HSE06 on r²SCAN geometries run on amorphous In-Zn oxide (In:Zn = 1:5), Zn atom (bonded to 5 O; 3.81 Å from the defect) at an O vacancy with one H 2.2 Å away (charge -1; as H on metal; the missing O was bonded to 4 Zn; the metals nearest to the vacant site are Zn at 1.6 Å, Zn at 1.6 Å, Zn at 1.9 Å, Zn at 2.3 Å and Zn at 3.4 Å) (remark: such values missed their lab check; a learned potential made the glass; it may ionize in a larger cell; metals trap two of the electrons, and in HSE06 such forms are almost never as stable as charge +1; the sign means little, as η is near 1) finished: electric quadrupole interaction constant C_Q(⁶⁷Zn) = -8.1 MHz
r²SCAN run on 4H-silicon carbide, Mo_Si, 4H polytype, quasi-cubic (k) Si site, charge +1, 1 unpaired electron (remark: rough, as its electronic state depends on the k-points) finished: Mo–C distance to the 3 nearest C neighbors = 1.99 angstrom, Mo–C stretching force constant for the 3 nearest C neighbors = 14.1 eV/Å², 4th shortest Mo–C interatomic distance = 2.01 angstrom, bond-stretching force constant k between Mo and its 4th closest C atom = 12.6 eV/Å²
LDA on r²SCAN+rVV10 geometries run on free-standing HfO₂ slab (parent phase: tetragonal P42/nmc, orientation: (101), cation layers: 6), indexed on a 3.6 × 3.6 × 5.2 Å cell, with 2 H2O taken up on each face, doped with 2 N for O and 1 O vacancy per 45 Å² cell, dopants in the second cation layer at the face with the lower vacuum level before doping (remark: not checked against measurements; includes the doped film's leaving its phase; sensitive to the arrangement of H) finished: doping-induced change in the vacuum-level step (face with the higher undoped vacuum level minus face with the lower) = 0.17 eV
r²SCAN run on monoclinic zirconium oxide, As_O, on the O site with 3 Zr neighbours at a mean 2.09 Å, net spin 1 μB at charge +6 and 0 μB at charge +5, in a metastable form at charge +5 (remark: it has rearranged away from the named sites; one charge is never the lowest (negative U); an unsure charge correction; the host also self-traps holes; such energies were too low in their lab check) finished: vertical photoionisation energy for hole release from charge state +6 = 1.80 eV
RPBE//r²SCAN+rVV10 run on Ge(111), with one H on each top Ge atom, etch step (*Ge)GeI3 + I(g) → *Ge• + GeI4(g) (I• breaking the last Ge-Ge back bond; once the site has reacted with 2 HI), 1.25 nm² cell (remark: not checked against measurements; its electronic state is in doubt; without the halogen atom's spin-orbit coupling) finished: reaction energy ΔE = E(separated products) − E(separated reactants) = -2.15 eV
PBEsol run on hydroxylated α-cristobalite SiO₂(101) (single silanols, 4.9 OH/nm²), band of the Mo-O stretch of O bonded to Mo (the lower in wavenumber of 2 such; one mode per cell) at the reacting site after the step O-SiMe3* + MoO2Cl2 → O-MoO2Cl* + SiMe3Cl (earlier: SiMe3(NMe2) binds at O-H and loses NMe2 as HNMe2), 1.6 nm² cell (remark: the product may have lower forms) finished: mean length of the bonds involved in the stretch = 1.702 angstrom
TASK on r²SCAN geometries run on B-doped GaP (F-43m, 7.7×10²⁰ cm⁻³, 3.12% of Ga sites substituted), periodic array of neutral dopants, at the undoped r2SCAN lattice, no spin-orbit coupling (remark: not checked against measurements) finished: doped-to-undoped conduction band velocity ratio at the filling level for one electron per dopant, corrected for supercell band folding = 0.93, spectral weight retained by the unfolded CB at the energy that one electron per dopant would fill it to = 83 %, fraction of conduction-band weight on boron at the level one electron per dopant would fill to = 2.7 %, percentage contribution of the replaced atom to the undoped conduction band, at the level it would fill to if each dopant gave one electron = 1.9 %
DD-PBE0 on HSE06 geometries run on α-aluminium oxide, nearest-neighbor V_O–La_Al pair, charge +1, spin 1/2, about C1 symmetry, nucleus: Al with 5 O at 1.78 to 2.00 Å, 2.94 Å from the atom with the most spin finished: net spin within the atom's Voronoi cell = 0.159 electrons
rev-vdW-DF2 run on HCHO adsorbed on the Ru(0001) surface precovered with 11.8 × 10^14 O atoms/cm², 1.02 nm² cell finished: Bader net charge Q_ads = -0.40 e, work-function difference between the surface with and without the adsorbate = -0.31 eV, highest harmonic wavenumber of the adsorbate = 3013 cm-1
r²SCAN on HSE06 geometries run on wurtzite aluminum nitride, nearest-neighbor Hf_Al–Be_Al pair, charge -1, spin 1/2, about C1 symmetry, nucleus: Al with 4 N at 1.88 to 1.92 Å, 3.0 Å from the atom with the most spin (remark: the isotropic part lacks core polarization) finished: ²⁷Al Fermi contact coupling A_iso = 4.06 MHz, ²⁷Al dipolar hyperfine coupling b (A_∥ = a_iso + 2b) = 6.42 MHz
r²SCAN+rVV10 run on GaN(0001), with three F for every four top Ga atoms, after replacing 2.9 N per nm² by 3 F each, 1.05 nm² cell (remark: a rebuilt layer, which a real surface needn't reach; the polar slab has an unscreened field) finished: avg. Bader charge of added F (bonded to 2 Ga, ≥1 of them > 0.6 Å above it) = -0.77 e, mean length of the bonds from added F to its Ga neighbours (2 bonded, one or more over 0.6 Å higher than the F) = 1.951 angstrom
PBEsol on rescaled r²SCAN geometries run on copper in Fm3̄m, No. 225, substitutional-interstitial Ag-B pair (Ag on the Cu site), 108-site supercell, 2.14 Å apart, sharing 4 host neighbours, B beside 5 Cu (remark: not checked against measurements; the lone B has another site of nearly the same energy) finished: binding energy (positive for attraction) = -0.301 eV